crystal	symmetry	method	r²SCAN energy gap without spin-orbit interaction [eV]
triclinic SeF	P1	r2SCAN meta-GGA	1.82